{"compound": "β-Ga2O3", "space_group": "C2/m", "system": "Cl_{O}–N_{O} complex", "method": "HSE06 hybrid DFT", "remark": "Cl_O–N_O(+4) may not be converged", "E_bind (energy released on pairing) for Fermi level at the host's own trapped hole's level [eV]": -2.41}
{"compound": "zircon-type HfSiO4", "system": "B_{Si}–N_{O} complex", "method": "HSE06 hybrid DFT", "remark": "B_Si–N_O(+4) has rearranged away from the named sites", "E_bind (energy released on pairing) for B_{Si}⁰ + N_{O}⁴⁺ -> (B_{Si}–N_{O})⁴⁺ [eV]": 4.50}
{"compound": "wurtzite AlN", "system": "Ca_{Al}–Li_{Al} complex", "method": "r2SCAN meta-GGA", "remark": "the host may rearrange around Ca_Al–Li_Al(+2)", "E_bind (energy released on pairing) for Ca_{Al}⁺ + Li_{Al}⁺ -> (Ca_{Al}–Li_{Al})²⁺ [eV]": 0.33}
{"compound": "monoclinic ZrO2", "space_group": "P21/c", "system": "Al on Zr's site next to C on O's site", "method": "PBE0", "remark": "the host may rearrange around Al_Zr–C_O(+5); Al_Zr–C_O(+5) may not be converged; C_O(+6) may not be converged", "E_bind (energy released on pairing) for Al_{Zr}⁻ + C_{O}⁶⁺ -> (Al_{Zr}–C_{O})⁵⁺ [eV]": 2.76}
{"compound": "HfZrO4", "space_group": "Pc", "system": "Al on Zr's site next to Ga on Hf's site, an ordered alloy", "method": "PBE0", "E_bind (energy released on pairing) for Al_{Zr}⁻ + Ga_{Hf}⁻ -> (Al_{Zr}–Ga_{Hf})²⁻ [eV]": 0.14}
{"compound": "zinc-blende Si0.5Ge0.5", "system": "F_{i}–O_{i} complex, compositionally ordered alloy", "method": "r2SCAN meta-GGA", "remark": "F_i can rearrange into a lower defect", "E_bind (energy released on pairing) for F_{i}⁻ + O_{i}⁰ -> (F_{i}–O_{i})⁻ [eV]": 0.61}
{"compound": "alpha-quartz SiO2", "system": "C_{Si}–Ga_{Si} complex", "method": "HSE06 hybrid DFT", "remark": "the host may rearrange around C_Si–Ga_Si(+1)", "E_bind (energy released on pairing) for C_{Si}⁺ + Ga_{Si}⁰ -> (C_{Si}–Ga_{Si})⁺ [eV]": 0.89}
{"compound": "InGaZnO4", "space_group": "P2/m", "system": "V_{Ga}–H_{i} complex, compositionally ordered alloy", "method": "PBE0", "remark": "the host may rearrange around v_Ga–H_i(+1); the host may rearrange around v_Ga(0); v_Ga can rearrange into a lower defect", "E_bind (energy released on pairing) for V_{Ga}⁰ + H_{i}⁺ -> (V_{Ga}–H_{i})⁺ [eV]": 1.64}
{"compound": "c-In2O3", "system": "C_{O}–Si_{In} complex", "method": "PBE0", "remark": "C_O–Si_In(+5) has rearranged away from the named sites; C_O–Si_In(+5) may not be converged; the host may rearrange around C_O(+4)", "E_bind (energy released on pairing) for C_{O}⁴⁺ + Si_{In}⁺ -> (C_{O}–Si_{In})⁵⁺ [eV]": 0.73}
{"compound": "beta-Si3N4", "space_group": "P63/m", "system": "B on Si's site next to O on N's site", "method": "HSE06 hybrid DFT", "E_bind (energy released on pairing) for B_{Si}⁻ + O_{N}⁺ -> (B_{Si}–O_{N})⁰ [eV]": 1.91}
{"compound": "HfO2", "space_group": "Pca2_1", "system": "Sr_{Hf}–Y_{Hf} complex", "method": "HSE06 hybrid DFT", "E_bind (energy released on pairing) for Sr_{Hf}⁰ + Y_{Hf}⁻ -> (Sr_{Hf}–Y_{Hf})⁻ [eV]": 0.18, "E_bind (energy released on pairing) for Sr_{Hf}²⁻ + Y_{Hf}⁻ -> (Sr_{Hf}–Y_{Hf})³⁻ [eV]": -0.31}
{"compound": "cubic CaF2", "system": "V_{Ca}–F_{i} complex", "method": "HSE06 hybrid DFT", "remark": "the host may rearrange around v_Ca(0)", "E_bind (energy released on pairing) for neutral defects [eV]": 1.06}